First-principles data

compound & symmetry & case & theory & ionization potential [eV] \\
\hline
GaAl₂PAs₂ & Immm, #71 & (100) slab, 3.6 Å thick layer & vdW-DF-cx & 4.74 \\
Ag₂S₃ & Fdd2, #43 & (010) slab, 12.3 Å thick layer & DFT-LDA & 5.53 \\
BaSnNb₂O₈ & C2/m, #12 & (100) slab, 4.5 Å thick layer & HSE06 hybrid DFT & 6.90 \\
Mg₂Cd₃SSe₄ & R3m, #160 & (112̄0) slab, 6.3 Å thick layer & TASK & 6.02 \\